First-principles data

r2SCAN+rVV10 gives the reaction O-H* + WF6 → O-WF5* + HF (first ligand exchange) on AlN(10-10) fully covered by OH on the top Al sites and H on the top N sites, one per site (0.93 nm² surface cell) (remark: this method missed its lab check on barriers; other bonds change too) an activation barrier (from the adsorbed state) of 0.38 eV and an overall barrier (largest rise from any state to a later one, desorption included) of 0.78 eV.
LC-ωPBE-D3(BJ)/SMD//B3LYP-D4 with no outer waters gives the ligand exchange [VO(H2O)5]²⁺ + C2O4²⁻ ⇄ [VO(C2O4)(H2O)3]⁰ + 2 H2O in aqueous medium (ligand, in any protonation state: oxalate) (remark: the same calculation in ωB97M-V/SMD missed its lab check; the method's mean absolute error on like measurements is 10.4 log units) a log10 of the binding constant at 25 °C of 21.8.
RPBE gives Ti at the coincidence interface of Ir(111) with β-Si3N4(0001) (one solute atom per 1.60 nm², matched at 25:3 surface cells, rotated by 30°, Si3N4 strained by 3.2% and 3.2%) (remark: the same calculation in r2SCAN missed its lab check; an idealized interface, with no sites tried inside the Si3N4; the fracture surfaces are metastable; includes a transfer of charge that parted faces wouldn't have) a Rice-Wang change in the work of separation per solute atom (negative if embrittling) (solute on the Si3N4 fracture surface) of 2.52 eV.
G0W0@ωB97X-D3(BJ)//ωB97X-D3(BJ) predicts that gaseous Nb(NtBu)F2 (name: (tert-butylimido)difluoroniobium) (remark: not checked against measurements) has a binding energy of occupied level 7 (counted from the highest, with levels of like energy grouped) of 14.1 eV, a binding energy of occupied level 8 (counted from the highest, with levels of like energy grouped) of 14.3 eV, a binding energy of occupied level 9 (counted from the highest, with levels of like energy grouped) of 14.5 eV, a binding energy of occupied level 10 (counted from the highest, with levels of like energy grouped) of 14.8 eV, a binding energy of occupied level 11 (counted from the highest, with levels of like energy grouped) of 15.3 eV and a binding energy of occupied level 12 (counted from the highest, with levels of like energy grouped) of 15.4 eV.